DFT results

Formula & Space group & Method & Result \\
\hline
CuScHfS$_{4}$ & Imma, orthorhombic & r²SCAN & minimum copper–sulfur bond distance d$_{min}$ 2.29 angstrom; minimum hafnium–sulfur bond distance d$_{min}$ 2.53 angstrom; minimum scandium–sulfur bond distance d$_{min}$ 2.57 angstrom \\
Mg3HgO4 & Cmmm & r²SCAN & minimum magnesium–oxygen bond distance d$_{min}$ 2.07 angstrom; minimum mercury–oxygen bond distance d$_{min}$ 2.31 angstrom \\
ZnIn$_{3}$AsSe$_{4}$ & P1, triclinic & r2SCAN+rVV10 & minimum zinc–arsenic bond distance d$_{min}$ 2.45 angstrom; minimum zinc–selenium bond distance d$_{min}$ 2.46 angstrom; minimum indium–arsenic bond distance d$_{min}$ 2.60 angstrom; minimum indium–selenium bond distance d$_{min}$ 2.60 angstrom \\
Sc$_{2}$GeSe$_{4}$ & Fd-3m, cubic & r2SCAN+rVV10 & minimum germanium–selenium bond distance d$_{min}$ 2.63 angstrom; minimum scandium–selenium bond distance d$_{min}$ 2.71 angstrom \\
Zn$_{2}$Sc$_{2}$O$_{5}$ & R3m, rhombohedral & r²SCAN & minimum scandium–oxygen bond distance d$_{min}$ 1.93 angstrom; minimum zinc–oxygen bond distance d$_{min}$ 1.95 angstrom \\
Ag$_{4}$TeO$_{5}$ & I4/m, tetragonal & r²SCAN & minimum tellurium–oxygen bond distance d$_{min}$ 1.93 angstrom; minimum silver–oxygen bond distance d$_{min}$ 2.31 angstrom \\
BiGaS3 & Ama2 & r2SCAN+rVV10 & minimum gallium–sulfur bond distance d$_{min}$ 2.23 angstrom; minimum bismuth–sulfur bond distance d$_{min}$ 2.69 angstrom \\
Zn$_{4}$P$_{6}$N$_{12}$Te & I-43m, cubic & r²SCAN & minimum phosphorus–nitrogen bond distance d$_{min}$ 1.63 angstrom; minimum zinc–nitrogen bond distance d$_{min}$ 2.02 angstrom; minimum zinc–tellurium bond distance d$_{min}$ 2.59 angstrom \\
Sr2ZnMoO6 & Fm-3m & r²SCAN & minimum molybdenum–oxygen bond distance d$_{min}$ 1.91 angstrom; minimum zinc–oxygen bond distance d$_{min}$ 2.06 angstrom; minimum strontium–oxygen bond distance d$_{min}$ 2.80 angstrom \\
21R hexagonal perovskite Ba$_{7}$Ca$_{2}$Mn$_{5}$O$_{20}$ & - & r2SCAN+U & minimum manganese–oxygen bond distance d$_{min}$ 1.66 angstrom; minimum calcium–oxygen bond distance d$_{min}$ 2.17 angstrom; minimum barium–oxygen bond distance d$_{min}$ 2.68 angstrom \\
SrSnF$_{6}$ & Fm-3m, cubic & r²SCAN & minimum tin–fluorine bond distance d$_{min}$ 1.97 angstrom; minimum strontium–fluorine bond distance d$_{min}$ 2.41 angstrom \\
NaNb$_{3}$O$_{8}$ & Ibam, orthorhombic & r²SCAN & minimum niobium–oxygen bond distance d$_{min}$ 1.83 angstrom; minimum sodium–oxygen bond distance d$_{min}$ 2.46 angstrom \\
MgGeN2 & I-42d & r²SCAN & minimum germanium–nitrogen bond distance d$_{min}$ 1.87 angstrom; minimum magnesium–nitrogen bond distance d$_{min}$ 2.08 angstrom \\
Sr$_{3}$TiVO$_{7}$ & I4mm, tetragonal & r2SCAN+U & minimum vanadium–oxygen bond distance d$_{min}$ 1.87 angstrom; minimum titanium–oxygen bond distance d$_{min}$ 1.94 angstrom; minimum strontium–oxygen bond distance d$_{min}$ 2.49 angstrom \\
BaP8 & P-1 & r²SCAN & shortest P–P bond length 2.17 angstrom; minimum barium–phosphorus bond distance d$_{min}$ 3.26 angstrom \\
Ag4CuF5 & I4/m & r²SCAN & minimum copper–fluorine bond distance d$_{min}$ 1.86 angstrom; minimum silver–fluorine bond distance d$_{min}$ 2.36 angstrom \\
ZnTiN$_{2}$ & Pna2$_{1}$, orthorhombic & r²SCAN & minimum titanium–nitrogen bond distance d$_{min}$ 1.92 angstrom; minimum zinc–nitrogen bond distance d$_{min}$ 2.04 angstrom \\
AuPS$_{4}$ & P-1, triclinic & r2SCAN+rVV10 & minimum phosphorus–sulfur bond distance d$_{min}$ 2.04 angstrom; minimum gold–sulfur bond distance d$_{min}$ 2.35 angstrom \\
Li2SrNiH6 & C2/m & r²SCAN & minimum nickel–hydrogen bond distance d$_{min}$ 1.51 angstrom; minimum lithium–hydrogen bond distance d$_{min}$ 1.81 angstrom; minimum strontium–hydrogen bond distance d$_{min}$ 2.46 angstrom \\
Rb$_{2}$PbTh$_{2}$Te$_{6}$ & C2/m, monoclinic & r2SCAN+rVV10 & minimum thorium–tellurium bond distance d$_{min}$ 3.13 angstrom; minimum lead–tellurium bond distance d$_{min}$ 3.26 angstrom; minimum rubidium–tellurium bond distance d$_{min}$ 3.64 angstrom \\
LiYbO$_{2}$ & I4$_{1}$/amd, tetragonal & r²SCAN & minimum lithium–oxygen bond distance d$_{min}$ 2.20 angstrom; minimum ytterbium–oxygen bond distance d$_{min}$ 2.20 angstrom \\
CaTi3O7 & Pnma & r²SCAN & minimum titanium–oxygen bond distance d$_{min}$ 1.66 angstrom; minimum calcium–oxygen bond distance d$_{min}$ 2.27 angstrom \\
Ba2Mg(BO3)2 & R-3m & r²SCAN & minimum boron–oxygen bond distance d$_{min}$ 1.39 angstrom; minimum magnesium–oxygen bond distance d$_{min}$ 2.12 angstrom; minimum barium–oxygen bond distance d$_{min}$ 2.74 angstrom \\
FeGa$_{2}$Se$_{4}$ & I-4, tetragonal & r²SCAN & minimum gallium–selenium bond distance d$_{min}$ 2.42 angstrom; minimum iron–selenium bond distance d$_{min}$ 2.46 angstrom \\